DFT results

the reaction SiHCl2* → SiHCl* + Cl* on Si-terminated NiSi2(111) by harmonic transition-state theory on RPBE//rev-vdW-DF2 => log₁₀ of the forward rate constant kf (s⁻¹) at 200 °C 3.4, log₁₀ of the forward rate constant kf (s⁻¹) at 300 °C 5.0, log₁₀ of the forward rate constant kf (s⁻¹) at 400 °C 6.1, lg(k_rev/s⁻¹) at 300 °C, site-normalised, unit coverages 4.2
reaction HF* → F* + H* on Mo/Si-terminated tetragonal MoSi2(110) by harmonic transition-state theory on rev-vdW-DF2 (remark: this method missed its lab check on barriers) => log₁₀ of the forward rate constant kf (s⁻¹) at 200 °C 9.6, log₁₀ of the forward rate constant kf (s⁻¹) at 300 °C 10.0, log₁₀ of the forward rate constant kf (s⁻¹) at 400 °C 10.3, lg(k_rev/s⁻¹) at 300 °C, site-normalised, unit coverages 1.5, log10 of the fraction of gas-phase collisions with the surface that lead to reaction at 300 °C -1.5
SiH(CH3)3* dissociation to Si(CH3)3* + H* at the (111) surface of copper by harmonic transition-state theory on r2SCAN+rVV10//rev-vdW-DF2 (remark: the same calculation in rev-vdW-DF2 missed its lab check on barriers) => log₁₀ of the forward rate constant kf (s⁻¹) at 200 °C 10.5, log₁₀ of the forward rate constant kf (s⁻¹) at 300 °C 10.8, log₁₀ of the forward rate constant kf (s⁻¹) at 400 °C 10.9, lg(k_rev/s⁻¹) at 300 °C, site-normalised, unit coverages 8.2, log10 of the fraction of gas-phase collisions with the surface that lead to reaction at 300 °C 0.0
the reaction AlHF2* → AlF2* + H* on Al/Ni-terminated NiAl(110) by harmonic transition-state theory on r2SCAN+rVV10//rev-vdW-DF2 (remark: the same calculation in rev-vdW-DF2 missed its lab check on barriers) => log₁₀ of the forward rate constant kf (s⁻¹) at 200 °C 13.0, log₁₀ of the forward rate constant kf (s⁻¹) at 300 °C 13.1, log₁₀ of the forward rate constant kf (s⁻¹) at 400 °C 13.1, lg(k_rev/s⁻¹) at 300 °C, site-normalised, unit coverages 11.5, log10 of the fraction of gas-phase collisions with the surface that lead to reaction at 300 °C 0.0
SiH2I(a) → SiHI(a) + H(a) step on the C49-TiSi2(021) slab terminated by Si (bulk cell with a < c < b) by harmonic transition-state theory on r2SCAN+rVV10//rev-vdW-DF2 (remark: the same calculation in rev-vdW-DF2 missed its lab check on barriers) => log₁₀ of the forward rate constant kf (s⁻¹) at 200 °C 9.4, log₁₀ of the forward rate constant kf (s⁻¹) at 300 °C 10.1, log₁₀ of the forward rate constant kf (s⁻¹) at 400 °C 10.6, lg(k_rev/s⁻¹) at 300 °C, site-normalised, unit coverages 6.9
bimolecular surface reaction of Al(CH3)3F and MoO2F adsorbates to Al(CH3)2F and MoO2(CH3)F adsorbates on the (110) face of molybdenum by harmonic transition-state theory on r2SCAN+rVV10//rev-vdW-DF2 (remark: the same calculation in rev-vdW-DF2 missed its lab check on barriers; close to its periodic image, so may depend on the cell's size; only an estimate, as no saddle converged) => 200 °C forward rate constant per site at unit coverages, log10(k/s⁻¹) 10.3, 300 °C forward rate constant per site at unit coverages, log10(k/s⁻¹) 10.5, 400 °C forward rate constant per site at unit coverages, log10(k/s⁻¹) 10.7
SiHF* dissociation to SiH* + F* at the (111) surface of iridium by harmonic transition-state theory on r2SCAN+rVV10//rev-vdW-DF2 (remark: the same calculation in rev-vdW-DF2 missed its lab check on barriers) => log₁₀ of the forward rate constant kf (s⁻¹) at 200 °C 0.5, log₁₀ of the forward rate constant kf (s⁻¹) at 300 °C 2.6, log₁₀ of the forward rate constant kf (s⁻¹) at 400 °C 4.0, lg(k_rev/s⁻¹) at 300 °C, site-normalised, unit coverages 11.8
reaction Ru(EtCp)* + O* → Ru* + cyclo[C(CH2CH3)(O)CHCHCHCH]* on Ru(0001) by harmonic transition-state theory on rev-vdW-DF2 (remark: this method missed its lab check on barriers; only an estimate, as no saddle converged) => 200 °C forward rate constant per site at unit coverages, log10(k/s⁻¹) -11.2, 300 °C forward rate constant per site at unit coverages, log10(k/s⁻¹) -7.2, 400 °C forward rate constant per site at unit coverages, log10(k/s⁻¹) -4.3, lg(k_rev/s⁻¹) at 300 °C, site-normalised, unit coverages 6.8
H atom transfer from adsorbed NH3 to the Al-terminated θ-CuAl2(001) surface, leaving NH2* by harmonic transition-state theory on RPBE//rev-vdW-DF2 => log₁₀ of the forward rate constant kf (s⁻¹) at 200 °C 4.3, log₁₀ of the forward rate constant kf (s⁻¹) at 300 °C 5.8, log₁₀ of the forward rate constant kf (s⁻¹) at 400 °C 6.8, lg(k_rev/s⁻¹) at 300 °C, site-normalised, unit coverages 2.7, log10 of the fraction of gas-phase collisions with the surface that lead to reaction at 300 °C -5.3
bond-breaking step N2H4* → NH2NH* + hydrogen adatom on rhodium (211) with a preadsorbed NH density of 9.4 nm⁻², 1.07 nm² cell by harmonic transition-state theory on optB88-vdW//rev-vdW-DF2 (remark: the same calculation in rev-vdW-DF2 missed its lab check on clean surfaces' barriers; the surface itself rearranges) => log₁₀ of the forward rate constant kf (s⁻¹) at 200 °C 2.9, log₁₀ of the forward rate constant kf (s⁻¹) at 300 °C 4.5, log₁₀ of the forward rate constant kf (s⁻¹) at 400 °C 5.6, lg(k_rev/s⁻¹) at 300 °C, site-normalised, unit coverages 3.0, log10(reaction probability per collision from the gas) at 300 °C, site blocking by the layer ignored -5.7
AlH2I* → AlH2* + I* on Al/Co-terminated CoAl(110) by harmonic transition-state theory on rev-vdW-DF2 (remark: this method missed its lab check on barriers; the saddle is mainly another motion than the bond's breaking) => log₁₀ of the forward rate constant kf (s⁻¹) at 200 °C 2.5, log₁₀ of the forward rate constant kf (s⁻¹) at 300 °C 4.2, log₁₀ of the forward rate constant kf (s⁻¹) at 400 °C 5.3, lg(k_rev/s⁻¹) at 300 °C, site-normalised, unit coverages 3.2, log10 of the fraction of gas-phase collisions with the surface that lead to reaction at 300 °C 0.0
surface reaction C2(ad) → 2 C(ad) on the RuAl(100) slab terminated by Al atoms by harmonic transition-state theory on RPBE//rev-vdW-DF2 => log₁₀ of the forward rate constant kf (s⁻¹) at 200 °C -13.6, log₁₀ of the forward rate constant kf (s⁻¹) at 300 °C -9.0, log₁₀ of the forward rate constant kf (s⁻¹) at 400 °C -5.8, lg(k_rev/s⁻¹) at 300 °C, site-normalised, unit coverages -0.6